First-principles data

PBEsol + Boltzmann transport with a constant mean free path predicts that Na5Sn2 (space group R-3m, no. 166) (r2SCAN structure) (remark: the same calculation in r2SCAN missed its lab check; a component's sign depends on the scattering that is assumed) has an ordinary weak-field Hall coefficient at 295 K (negative if electron-like) (field along a) of 11.2 ×10⁻¹⁰ m³/C, an ordinary weak-field Hall coefficient at 295 K (negative if electron-like) (field along c) of -1.33 ×10⁻¹⁰ m³/C and an ordinary weak-field Hall coefficient at 295 K (negative if electron-like) (averaged over directions) of 7.00 ×10⁻¹⁰ m³/C. HSE06 + Boltzmann transport with a constant relaxation time gives W2NiB2 (space group Immm, no. 71) (r2SCAN structure, axes a < b < c) (remark: the same calculation in r2SCAN missed its lab check on Hall coefficients for a constant mean free path) an ordinary weak-field Hall coefficient at 295 K (negative if electron-like) (field along a) of 10.5 ×10⁻¹⁰ m³/C, an ordinary weak-field Hall coefficient at 295 K (negative if electron-like) (field along b) of -5.47 ×10⁻¹⁰ m³/C, an ordinary weak-field Hall coefficient at 295 K (negative if electron-like) (field along c) of 5.29 ×10⁻¹⁰ m³/C and an ordinary weak-field Hall coefficient at 295 K (negative if electron-like) (averaged over directions) of 3.45 ×10⁻¹⁰ m³/C. HSE06 + Boltzmann transport with a constant relaxation time gives Sr3Al2Sn2 (space group Immm, no. 71) (r2SCAN structure, axes a < b < c) (remark: the same calculation in r2SCAN missed its lab check on Hall coefficients for a constant mean free path; a component's sign depends on the scattering that is assumed; so anisotropic that a polycrystal's value can lie far from the mean) an ordinary weak-field Hall coefficient at 295 K (negative if electron-like) (field along a) of 1.90 ×10⁻¹⁰ m³/C, an ordinary weak-field Hall coefficient at 295 K (negative if electron-like) (field along b) of 0.823 ×10⁻¹⁰ m³/C, an ordinary weak-field Hall coefficient at 295 K (negative if electron-like) (field along c) of 5.08 ×10⁻¹⁰ m³/C and an ordinary weak-field Hall coefficient at 295 K (negative if electron-like) (averaged over directions) of 2.60 ×10⁻¹⁰ m³/C. LAK + Boltzmann transport with a constant relaxation time gives Ta3Al2C (space group P4132, no. 213) (r2SCAN structure) (remark: the same calculation in r2SCAN missed its lab check on Hall coefficients for a constant mean free path) an ordinary weak-field Hall coefficient at 295 K (negative if electron-like) of -5.80 ×10⁻¹⁰ m³/C. LAK + Boltzmann transport with a constant mean free path gives ScAuGe (space group P63mc, no. 186) (r2SCAN structure) (remark: the same calculation in r2SCAN missed its lab check; a component's sign depends on the scattering that is assumed) an ordinary weak-field Hall coefficient at 295 K (negative if electron-like) (field along a) of -31.8 ×10⁻¹⁰ m³/C, an ordinary weak-field Hall coefficient at 295 K (negative if electron-like) (field along c) of 140 ×10⁻¹⁰ m³/C and an ordinary weak-field Hall coefficient at 295 K (negative if electron-like) (averaged over directions) of 25.5 ×10⁻¹⁰ m³/C. HSE06 + Boltzmann transport with a constant mean free path gives ScPtIn (space group P-62m, no. 189) (r2SCAN structure) (remark: the same calculation in r2SCAN missed its lab check; so anisotropic that a polycrystal's value can lie far from the mean) an ordinary weak-field Hall coefficient at 295 K (negative if electron-like) (field along a) of 0.252 ×10⁻¹⁰ m³/C, an ordinary weak-field Hall coefficient at 295 K (negative if electron-like) (field along c) of 9.90 ×10⁻¹⁰ m³/C and an ordinary weak-field Hall coefficient at 295 K (negative if electron-like) (averaged over directions) of 3.47 ×10⁻¹⁰ m³/C. LAK + Boltzmann transport with a constant relaxation time predicts that L12 YTl3 (r2SCAN structure) (remark: the same calculation in r2SCAN missed its lab check on Hall coefficients for a constant mean free path; the mean Hall coefficient's sign depends on the scattering that is assumed) has an ordinary weak-field Hall coefficient at 295 K (negative if electron-like) of -2.74 ×10⁻¹⁰ m³/C. HSE06 + Boltzmann transport with a constant mean free path predicts that Ti3Ni4 (space group R-3, no. 148) (r2SCAN structure) (remark: the same calculation in r2SCAN missed its lab check) has an ordinary weak-field Hall coefficient at 295 K (negative if electron-like) (field along a) of 3.00 ×10⁻¹⁰ m³/C, an ordinary weak-field Hall coefficient at 295 K (negative if electron-like) (field along c) of 3.15 ×10⁻¹⁰ m³/C and an ordinary weak-field Hall coefficient at 295 K (negative if electron-like) (averaged over directions) of 3.05 ×10⁻¹⁰ m³/C. HSE06 + Boltzmann transport with a constant relaxation time predicts that BaMg2Pb2 (space group P4/nmm, no. 129) (r2SCAN structure) (remark: the same calculation in r2SCAN missed its lab check on Hall coefficients for a constant mean free path; the mean Hall coefficient's sign depends on the scattering that is assumed; so anisotropic that a polycrystal's value can lie far from the mean; numerically unsure, as it hardly conducts in one direction) has an ordinary weak-field Hall coefficient at 295 K (negative if electron-like) (field along a) of -6.19 ×10⁻¹⁰ m³/C, an ordinary weak-field Hall coefficient at 295 K (negative if electron-like) (field along c) of 0.633 ×10⁻¹⁰ m³/C and an ordinary weak-field Hall coefficient at 295 K (negative if electron-like) (averaged over directions) of -3.92 ×10⁻¹⁰ m³/C. r²SCAN + Boltzmann transport with a constant relaxation time gives LaNiIn (space group P-62m, no. 189) (r2SCAN structure) (remark: this method missed its lab check on Hall coefficients for a constant mean free path; so anisotropic that a polycrystal's value can lie far from the mean) an ordinary weak-field Hall coefficient at 295 K (negative if electron-like) (field along a) of 3.24 ×10⁻¹⁰ m³/C, an ordinary weak-field Hall coefficient at 295 K (negative if electron-like) (field along c) of 8.17 ×10⁻¹⁰ m³/C and an ordinary weak-field Hall coefficient at 295 K (negative if electron-like) (averaged over directions) of 4.88 ×10⁻¹⁰ m³/C. HSE06 + Boltzmann transport with a constant relaxation time gives MgAlSi (space group Pnma, no. 62) (r2SCAN structure, axes b < a < c) (remark: the same calculation in r2SCAN missed its lab check on Hall coefficients for a constant mean free path; a component's sign depends on the scattering that is assumed; so anisotropic that a polycrystal's value can lie far from the mean) an ordinary weak-field Hall coefficient at 295 K (negative if electron-like) (field along a) of -0.170 ×10⁻¹⁰ m³/C, an ordinary weak-field Hall coefficient at 295 K (negative if electron-like) (field along b) of -0.556 ×10⁻¹⁰ m³/C, an ordinary weak-field Hall coefficient at 295 K (negative if electron-like) (field along c) of -0.120 ×10⁻¹⁰ m³/C and an ordinary weak-field Hall coefficient at 295 K (negative if electron-like) (averaged over directions) of -0.282 ×10⁻¹⁰ m³/C. r²SCAN + Boltzmann transport with a constant relaxation time gives ScPdGa (space group Pnma, no. 62) (r2SCAN structure, axes b < a < c) (remark: this method missed its lab check on Hall coefficients for a constant mean free path; a component's sign depends on the scattering that is assumed; so anisotropic that a polycrystal's value can lie far from the mean) an ordinary weak-field Hall coefficient at 295 K (negative if electron-like) (field along a) of 4.99 ×10⁻¹⁰ m³/C, an ordinary weak-field Hall coefficient at 295 K (negative if electron-like) (field along b) of 1.19 ×10⁻¹⁰ m³/C, an ordinary weak-field Hall coefficient at 295 K (negative if electron-like) (field along c) of 0.708 ×10⁻¹⁰ m³/C and an ordinary weak-field Hall coefficient at 295 K (negative if electron-like) (averaged over directions) of 2.30 ×10⁻¹⁰ m³/C. PBEsol + Boltzmann transport with a constant relaxation time predicts that Ca3Pd (space group Pnma, no. 62) (r2SCAN structure, axes c < a < b) (remark: the same calculation in r2SCAN missed its lab check on Hall coefficients for a constant mean free path; the mean Hall coefficient's sign depends on the scattering that is assumed) has an ordinary weak-field Hall coefficient at 295 K (negative if electron-like) (field along a) of -0.552 ×10⁻¹⁰ m³/C, an ordinary weak-field Hall coefficient at 295 K (negative if electron-like) (field along b) of -2.48 ×10⁻¹⁰ m³/C, an ordinary weak-field Hall coefficient at 295 K (negative if electron-like) (field along c) of 8.78 ×10⁻¹⁰ m³/C and an ordinary weak-field Hall coefficient at 295 K (negative if electron-like) (averaged over directions) of 1.92 ×10⁻¹⁰ m³/C. LAK + Boltzmann transport with a constant mean free path gives Li2LaTa2O7 (space group I4/mmm, no. 139) (r2SCAN structure) (remark: the same calculation in r2SCAN missed its lab check; the mean Hall coefficient's sign depends on the scattering that is assumed; so anisotropic that a polycrystal's value can lie far from the mean; numerically unsure, as it hardly conducts in one direction) an ordinary weak-field Hall coefficient at 295 K (negative if electron-like) (field along a) of -4.67 ×10⁻¹⁰ m³/C, an ordinary weak-field Hall coefficient at 295 K (negative if electron-like) (field along c) of -8.93 ×10⁻¹⁰ m³/C and an ordinary weak-field Hall coefficient at 295 K (negative if electron-like) (averaged over directions) of -6.09 ×10⁻¹⁰ m³/C. HSE06 + Boltzmann transport with a constant relaxation time gives LaCo2B2 (space group I4/mmm) (r2SCAN structure) (remark: the same calculation in r2SCAN missed its lab check on Hall coefficients for a constant mean free path) an ordinary weak-field Hall coefficient at 295 K (negative if electron-like) (field along a) of 1.15 ×10⁻¹⁰ m³/C, an ordinary weak-field Hall coefficient at 295 K (negative if electron-like) (field along c) of 3.51 ×10⁻¹⁰ m³/C and an ordinary weak-field Hall coefficient at 295 K (negative if electron-like) (averaged over directions) of 1.94 ×10⁻¹⁰ m³/C. HSE06 + Boltzmann transport with a constant mean free path predicts that FeSi-type ZrSb (r2SCAN structure) (remark: the same calculation in r2SCAN missed its lab check; the mean Hall coefficient's sign depends on the scattering that is assumed) has an ordinary weak-field Hall coefficient at 295 K (negative if electron-like) of 1.12 ×10⁻¹⁰ m³/C. LAK + Boltzmann transport with a constant relaxation time predicts that C15 Al2Ca (r2SCAN structure) (remark: the same calculation in r2SCAN missed its lab check on Hall coefficients for a constant mean free path) has an ordinary weak-field Hall coefficient at 295 K (negative if electron-like) of 1.93 ×10⁻¹⁰ m³/C. r²SCAN + SOC + Boltzmann transport with a constant mean free path gives CrB-type NbB (r2SCAN structure, axes c < a < b) (remark: the same calculation in r2SCAN missed its lab check) an ordinary weak-field Hall coefficient at 295 K (negative if electron-like) (field along a) of -5.38 ×10⁻¹⁰ m³/C, an ordinary weak-field Hall coefficient at 295 K (negative if electron-like) (field along b) of -3.85 ×10⁻¹⁰ m³/C, an ordinary weak-field Hall coefficient at 295 K (negative if electron-like) (field along c) of -8.47 ×10⁻¹⁰ m³/C and an ordinary weak-field Hall coefficient at 295 K (negative if electron-like) (averaged over directions) of -5.90 ×10⁻¹⁰ m³/C. HSE06 + Boltzmann transport with a constant mean free path gives Sc2Ru12P7 (space group P-6, no. 174) (r2SCAN structure) (remark: the same calculation in r2SCAN missed its lab check; so anisotropic that a polycrystal's value can lie far from the mean) an ordinary weak-field Hall coefficient at 295 K (negative if electron-like) (field along a) of 4.72 ×10⁻¹⁰ m³/C, an ordinary weak-field Hall coefficient at 295 K (negative if electron-like) (field along c) of 13.9 ×10⁻¹⁰ m³/C and an ordinary weak-field Hall coefficient at 295 K (negative if electron-like) (averaged over directions) of 7.79 ×10⁻¹⁰ m³/C. r²SCAN + SOC + Boltzmann transport with a constant relaxation time gives BaIrP (space group P213, no. 198) (r2SCAN structure) (remark: the same calculation in r2SCAN missed its lab check on Hall coefficients for a constant mean free path) an ordinary weak-field Hall coefficient at 295 K (negative if electron-like) of 9.91 ×10⁻¹⁰ m³/C. r²SCAN + Boltzmann transport with a constant mean free path gives Lu7Te (space group Cmcm) (r2SCAN structure, axes a < b < c) (remark: this method missed its lab check; a lower, magnetic state may exist; so anisotropic that a polycrystal's value can lie far from the mean) an ordinary weak-field Hall coefficient at 295 K (negative if electron-like) (field along a) of -20.6 ×10⁻¹⁰ m³/C, an ordinary weak-field Hall coefficient at 295 K (negative if electron-like) (field along b) of -1.94 ×10⁻¹⁰ m³/C, an ordinary weak-field Hall coefficient at 295 K (negative if electron-like) (field along c) of -4.04 ×10⁻¹⁰ m³/C and an ordinary weak-field Hall coefficient at 295 K (negative if electron-like) (averaged over directions) of -8.87 ×10⁻¹⁰ m³/C. PBEsol + Boltzmann transport with a constant mean free path predicts that LuCu2Si2 (space group I4/mmm, no. 139) (r2SCAN structure) (remark: the same calculation in r2SCAN missed its lab check) has an ordinary weak-field Hall coefficient at 295 K (negative if electron-like) (field along a) of 3.90 ×10⁻¹⁰ m³/C, an ordinary weak-field Hall coefficient at 295 K (negative if electron-like) (field along c) of 2.23 ×10⁻¹⁰ m³/C and an ordinary weak-field Hall coefficient at 295 K (negative if electron-like) (averaged over directions) of 3.34 ×10⁻¹⁰ m³/C. LAK + Boltzmann transport with a constant mean free path predicts that cubic Laves phase Al2Sc (r2SCAN structure) (remark: the same calculation in r2SCAN missed its lab check) has an ordinary weak-field Hall coefficient at 295 K (negative if electron-like) of 3.02 ×10⁻¹⁰ m³/C. LAK + Boltzmann transport with a constant relaxation time gives BaIr2In9 (space group P6/mmm, no. 191) (r2SCAN structure) (remark: the same calculation in r2SCAN missed its lab check on Hall coefficients for a constant mean free path) an ordinary weak-field Hall coefficient at 295 K (negative if electron-like) (field along a) of 15.8 ×10⁻¹⁰ m³/C, an ordinary weak-field Hall coefficient at 295 K (negative if electron-like) (field along c) of 22.2 ×10⁻¹⁰ m³/C and an ordinary weak-field Hall coefficient at 295 K (negative if electron-like) (averaged over directions) of 17.9 ×10⁻¹⁰ m³/C. r²SCAN + Boltzmann transport with a constant relaxation time predicts that Hg (space group P6/mmm, no. 191) (r2SCAN structure) (remark: this method missed its lab check on Hall coefficients for a constant mean free path; the lattice has imaginary phonons at 295 K in one or more functionals) has an ordinary weak-field Hall coefficient at 295 K (negative if electron-like) (field along a) of -6.02 ×10⁻¹⁰ m³/C, an ordinary weak-field Hall coefficient at 295 K (negative if electron-like) (field along c) of -6.78 ×10⁻¹⁰ m³/C and an ordinary weak-field Hall coefficient at 295 K (negative if electron-like) (averaged over directions) of -6.27 ×10⁻¹⁰ m³/C. HSE06 + Boltzmann transport with a constant mean free path predicts that Pd5TlAs (space group P4/mmm, no. 123) (r2SCAN structure) (remark: the same calculation in r2SCAN missed its lab check; a component's sign depends on the scattering that is assumed) has an ordinary weak-field Hall coefficient at 295 K (negative if electron-like) (field along a) of -2.30 ×10⁻¹⁰ m³/C, an ordinary weak-field Hall coefficient at 295 K (negative if electron-like) (field along c) of 6.74 ×10⁻¹⁰ m³/C and an ordinary weak-field Hall coefficient at 295 K (negative if electron-like) (averaged over directions) of 0.713 ×10⁻¹⁰ m³/C. HSE06 + Boltzmann transport with a constant relaxation time predicts that LaIr3B2 (space group P6/mmm, no. 191) (r2SCAN structure) (remark: the same calculation in r2SCAN missed its lab check on Hall coefficients for a constant mean free path; so anisotropic that a polycrystal's value can lie far from the mean) has an ordinary weak-field Hall coefficient at 295 K (negative if electron-like) (field along a) of 6.86 ×10⁻¹⁰ m³/C, an ordinary weak-field Hall coefficient at 295 K (negative if electron-like) (field along c) of 4.50 ×10⁻¹⁰ m³/C and an ordinary weak-field Hall coefficient at 295 K (negative if electron-like) (averaged over directions) of 6.07 ×10⁻¹⁰ m³/C. r²SCAN + SOC + Boltzmann transport with a constant relaxation time gives Heusler Ni2ZrIn (r2SCAN structure) (remark: the same calculation in r2SCAN missed its lab check on Hall coefficients for a constant mean free path; the mean Hall coefficient's sign depends on the scattering that is assumed) an ordinary weak-field Hall coefficient at 295 K (negative if electron-like) of 0.099 ×10⁻¹⁰ m³/C. PBEsol + Boltzmann transport with a constant mean free path gives C14 Laves phase CaCd2 (r2SCAN structure) (remark: the same calculation in r2SCAN missed its lab check) an ordinary weak-field Hall coefficient at 295 K (negative if electron-like) (field along a) of 6.75 ×10⁻¹⁰ m³/C, an ordinary weak-field Hall coefficient at 295 K (negative if electron-like) (field along c) of 1.57 ×10⁻¹⁰ m³/C and an ordinary weak-field Hall coefficient at 295 K (negative if electron-like) (averaged over directions) of 5.02 ×10⁻¹⁰ m³/C. PBEsol + Boltzmann transport with electron-phonon scattering predicts that AlB2-type YB2 (remark: the same calculation in r2SCAN missed its lab check on Hall coefficients for a constant mean free path; the functionals disagree on the Hall coefficient's sign) has an ordinary weak-field Hall coefficient at 295 K (negative if electron-like) (field along a) of 0.652 ×10⁻¹⁰ m³/C, an ordinary weak-field Hall coefficient at 295 K (negative if electron-like) (field along c) of -1.09 ×10⁻¹⁰ m³/C and an ordinary weak-field Hall coefficient at 295 K (negative if electron-like) (averaged over directions) of 0.072 ×10⁻¹⁰ m³/C. r²SCAN + SOC + Boltzmann transport with a constant mean free path gives Hf2Ni3Si4 (space group Cmce, no. 64) (r2SCAN structure, axes a < c < b) (remark: the same calculation in r2SCAN missed its lab check; a component's sign depends on the scattering that is assumed; so anisotropic that a polycrystal's value can lie far from the mean) an ordinary weak-field Hall coefficient at 295 K (negative if electron-like) (field along a) of 8.44 ×10⁻¹⁰ m³/C, an ordinary weak-field Hall coefficient at 295 K (negative if electron-like) (field along b) of 2.13 ×10⁻¹⁰ m³/C, an ordinary weak-field Hall coefficient at 295 K (negative if electron-like) (field along c) of -1.40 ×10⁻¹⁰ m³/C and an ordinary weak-field Hall coefficient at 295 K (negative if electron-like) (averaged over directions) of 3.06 ×10⁻¹⁰ m³/C. r²SCAN + Boltzmann transport with electron-phonon scattering predicts that rock-salt YSe (space group Fm-3m, no. 225) (remark: this method missed its lab check on Hall coefficients for a constant mean free path; the lattice has imaginary phonons at 295 K in one or more functionals; the phonons aren't converged) has an ordinary weak-field Hall coefficient at 295 K (negative if electron-like) of -2.65 ×10⁻¹⁰ m³/C and a phonon-limited Hall mobility at 295 K of 6.9 cm²/(V s).